| crystal | symmetry | case | experimental value | functional | remark | result |
|---|---|---|---|---|---|---|
| ordered YTa0.5Nb0.5O4 | No. 5 | - | - | PBE | - | average volume per atom 12 Å³ per atom |
| 4H-SiC | - | uniaxial strain ∥ [0001]: +2% | unstrained SiC (4H, P63mc): static permittivity 10 | r2SCAN | - | static dielectric constant 10 |
| cadmium tin selenide CdSnSe2 | No. 115 | same cell size and shape as CdZnSe2 | - | PBEsol | - | average DOS within approximately ±0.2 eV of the Fermi level 0.273 states/eV per atom; ⟨v_F⟩ 3.749 10⁵ m/s |
| sodium lanthanum titanium oxide NaLaTi2O6 | No. 121 | - | - | HSE06 | - | computed E_gap 3.6 eV |
| K3ClBr2 | P3m1 | P3m1 order with 12% unlike pairs | - | PBE+D3(BJ) | doubtful: it includes the strain energy of another functional's geometry | relative energy taking the P-6m2 atomic ordering with 38% unlike-species pairs as zero 0.705 meV per atom |
| InGaBiF | P63mc | - | - | PBE+D3(BJ) | - | density ρ 6.147 g/cm³; average nearest-neighbor distance 2.620 angstrom; lattice constant a 4.393 angstrom; unit-cell edge length c 13.34 angstrom; average F-site bond length (3 nearest neighbors) 2.537 angstrom |
| Pb-Bi compound Pb11Bi | No. 25 | uniaxial strain ∥ [001]: +1.6%, transverse dimensions constant | - | optB88-vdW | doubtful: the k-mesh, or the interpolation on it, may be too coarse | E_strained − E_unstrained 1.743 meV per atom; axial stress under uniaxial loading (tensile positive) 0.940 GPa |
| ordered Sn0.125Ge0.875S0.25Se0.75 | No. 6 | ε_biax = +1.6% in the (001) plane | - | PBEsol | - | reciprocal of the direction-averaged inverse hole effective mass 0.593 m_0 |
| Pb2HfTiO6 | I4/m | - | - | PET-MAD-S 1.6+D3(BJ) (machine-learned potential) | - | average volume per atom 13 Å³ per atom |
| gallium aluminum phosphide Ga5AlP6 | No. 156 | uniaxial strain ∥ [1-100]: -0.5% | - | MACE-MPA-0 (machine-learned potential) | - | E_strained − E_unstrained 0.184 meV per atom; axial stress under uniaxial loading (tensile positive) -0.557 GPa |
| ordered Ge0.4Si0.6C | No. 156 | ε_biax = -3% in the (0001) plane | - | HSE06@PBE | - | computed lowest direct bandgap 4.189 eV |
| tin nitride Sn3N4 | No. 220 | - | - | r2SCAN | - | average volume per atom 15 Å³ per atom |
| Hg2PbS2Se | No. 119 | - | - | PBEsol | - | reciprocal of the direction-averaged inverse hole effective mass 0.352 m_0 |
| hafnium niobium oxide HfNbO4 | No. 14 | - | - | SevenNet-0 (machine-learned potential) | without LO-TO splitting | highest phonon wavenumber at q = 0 (without LO–TO splitting) 611 1/cm |
| bismuth niobium carbide BiNbC2 | No. 186 | at p = 1 GPa | - | PBE+D3(BJ) | - | average volume per atom 18 Å³ per atom |
| gallium arsenide GaAs | - | uniaxial strain ∥ [111]: +2% | - | bond-order (force field) | - | minimum optical phonon frequency ω_min at the Γ point (imaginary modes negative) 300.6 1/cm |
| cobalt nickel silicide CoNiSi | No. 216 | - | - | rSCAN | - | computed E_gap 0.0 eV |
| aluminum indium gallium sulfide AlIn4GaS6 | - | freestanding sheet | - | PBE | doubtful | ionization potential (IP) 6.2 eV |
| Ga3Al3N5Sb | Cm | - | - | PBEsol | doubtful | average DOS within approximately ±0.4 eV of the Fermi level 0.119 states/eV per atom |
| cubic SnTiO3 | Pm-3m | - | - | LDA | - | density ρ 6.144 g/cm³; average nearest-neighbor distance 2.096 angstrom; lattice constant a 3.871 angstrom; average Sn-site bond length (12 nearest neighbors) 2.737 angstrom |
| YbMg2Bi2 | P-3m1 | - | - | SevenNet-0 (machine-learned potential) | without LO-TO splitting | highest phonon wavenumber at q = 0 (without LO–TO splitting) 184 1/cm |
| ordered Mg0.25Zn0.75O | No. 38 | uniaxial strain ∥ [010]: -0.8% | - | PBEsol | - | E_strained − E_unstrained 0.300 meV per atom; axial stress under uniaxial loading (tensile positive) -0.915 GPa |
| ordered WS1.5Se0.5 | No. 187 | P-6m2 atomic arrangement with 15% mixed pairs | - | HSE06 | - | computed E_gap 1.6 eV |
| In3TeSeS | Cm | at 1.5 GPa | - | PBE+D3(BJ) | - | reciprocal of the direction-averaged inverse hole effective mass 0.259 m_0 |
| Y-Au-Al compound YAu4Al8 | No. 139 | - | - | PET-OMat-S (machine-learned potential) | - | minimum optical phonon frequency ω_min at the Γ point (imaginary modes negative) -28.79 1/cm |
| 8H-ZnS | - | at p = 2 GPa | ZnS (8H, P63mc) at ambient pressure: a = 3.82, c = 24.96 Å; ZnS (β, hexagonal 6mm, P63mc) at ambient pressure: density 4.1 g/cm³ (single crystal) | PBEsol | - | lattice constant a 3.758 angstrom; unit-cell edge length c 24.58 angstrom; density ρ 4.307 g/cm³; average nearest-neighbor distance 2.301 angstrom; shortest S–neighbor distance in the first coordination shell 2.301 angstrom; longest S bond length in the first coordination shell 2.306 angstrom |
| L21 ZnCo2Ge | - | - | - | r2SCAN | without LO-TO splitting | highest phonon wavenumber at q = 0 (without LO–TO splitting) 249 1/cm |
| Cr-V-W-Mn compound Cr2VWMn4 | No. 166 | ε_biax = +2.25% in the (0001) plane | - | PBEsol | - | out-of-plane strain normal to (0001) -2.131 % |
| ordered Cd3P0.5As1.5 | No. 166 | - | - | r2SCAN | - | average volume per atom 25 Å³ per atom |
| scandium gallium nitride Sc2GaN3 | No. 12 | - | - | PET-MAD-S 1.6 (machine-learned potential) | - | average volume per atom 11 Å³ per atom |
| potassium lanthanum titanium oxide KLaTi2O6 | No. 38 | at p = 8 GPa | - | r2SCAN | - | average volume per atom 12 Å³ per atom |
| chromium tantalum nitride CrTaN2 | No. 166 | - | - | PBEsol | - | average DOS within approximately ±0.2 eV of the Fermi level 0.483 states/eV per atom; ⟨v_F⟩ 5.477 10⁵ m/s; spin polarization near the Fermi level -8.80 %; largest atomic spin magnetic moment 1.615 Bohr magnetons |